crystal  space group  system  method  remark  result  measured
trigonal KAgZrF6  P312  -  BLYP  -  ΔEf -3.22 eV atom⁻¹  -
trigonal Ba3SrTaNbS9  P3m1  -  SCAN  -  electron effective mass m* 0.39 m_0  -
cubic NbCo2Zn  Fm-3m  -1.2% biaxial strain in the (001) plane  HSE06  -  net spin moment 0.78 μB/atom  -
cubic TaMnIrAl  F-43m  +0.75% uniaxial strain along [111]  PBEsol  -  E_strained − E_unstrained 0.796 meV/atom; axial stress under uniaxial loading (tensile positive) 2.505 GPa  -
tetragonal LaHfIr2  P4/mmm  -  SG4  without LO-TO splitting  highest phonon wavenumber at q = 0 (without LO–TO splitting) 177 cm-1  -
MgHgZn2TeSe3  Cm  -  SevenNet-0 (machine-learned potential)  -  Voigt–Reuss–Hill shear modulus 15.42 GPa; E_VRH 41.62 GPa; highest Γ-point phonon frequency of the simulation cell 264.3 cm-1; excess enthalpy over a mechanical mixture of I-42m MgHgZn2Se4 and I-42m MgHgZn2Te4 8.408 meV/atom; νH 0.350; polycrystalline longitudinal elastic wave velocity vl 3.514 km/s  -
NaScCdH6  P-6  -  PBEsol  -  calculated E_gap 2.03 eV  -
cubic MgTiRhTl  F-43m  -  PBEsol  -  elastic stiffness constant C44 48.82 GPa; νH 0.425  -
Sn  P21/m  -  HSE06  -  calculated E_gap 0.00 eV  Sn (α, Fd-3m): band gap 0.0 eV (0 K)
InAl3N4  P3m1  +1.6% biaxial strain in the (0001) plane  WC  -  E_strained − E_unstrained 6.728 meV/atom; average of the two in-plane principal stresses (tension taken as positive) 5.542 GPa  -
orthorhombic AgCu2AsS4  Pmn21  -  LDA  doubtful: it includes the strain energy of another functional's geometry  ΔEf -0.22 eV atom⁻¹  -
tetragonal GaBP2  P-4m2  -  LDA  -  K0 122 GPa  -